Ag₃Zn₁₂Al in P4/mmm | r2SCAN | interband ε2 at 3 eV: 8.2 | interband ε2 at 5 eV: 2.1
Mo2Co3Ir3 in P-6m2, 193Ir Mössbauer spectrum | r2SCAN | Ir Mössbauer shift δ (w.r.t. Ir metal): 1.25 mm/s
TmAuSn in F-43m | r2SCAN | elastic stiffness C11: 150 GPa | elastic stiffness C12: 67.0 GPa | elastic stiffness C44: 56.2 GPa
Ni₁₅RhGe₄ in P4/mmm | r2SCAN | theoretical band gap Eg: 0.00 eV
LaCu₂GeP in P4/nmm | r2SCAN | ε1 at 633 nm: 8.2 | ε″(633 nm): 17
Ti₅VSe₁₀ in P-1 | r2SCAN | number of 3d electrons per titanium atom in filled states: 2.7 | occupied Ti 3d band center relative to the Fermi level: -2.99 eV | number of 3d electrons per vanadium atom in filled states: 3.8 | occupied V 3d band center relative to the Fermi level: -1.89 eV | number of 4p electrons per selenium atom in filled states: 4.5 | occupied Se 4p band center relative to the Fermi level: -3.48 eV
Mn3NiPd12 in P4/mmm | r2SCAN | μ_0M_s: 0.85 T | spin polarisation P(EF): -56 %
Sc₂CrH₆ in Fm-3m | r²SCAN shifted to the HSE06 gap | static refractive index n(0): 3.17 | electronic dielectric constant: 10.0 | refractive index n (λ = 589 nm): 3.45 | direct absorption onset at α = 1 μm⁻¹: 1.49 eV | theoretical absorption onset energy minus bandgap: 0.05 eV | direct absorption onset at α = 10 μm⁻¹: 1.63 eV
Ni₃Cu₂Al₂ in C2/m | r2SCAN | ρλ figure of merit along the worst transport axis: 12.7 ×10⁻¹⁶ Ω m²
Ta₃Ru₃Pt₂ in Pmmm | r2SCAN | formation energy from the elements: -0.53 eV atom⁻¹
CaLaAuTe₃ in Cmcm | r²SCAN+rVV10 | volume: 30.8 A^3/atom
NiMn₃Cr₂(PO₄)₆ in P1 | r²SCAN+U | mean net atomic charge of Ni from Bader analysis: 1.47 e | mean net atomic charge of Mn from Bader analysis: 2.01 e | mean net atomic charge of Cr from Bader analysis: 2.00 e | mean net atomic charge of P from Bader analysis: 3.89 e | mean net atomic charge of O from Bader analysis: -1.45 e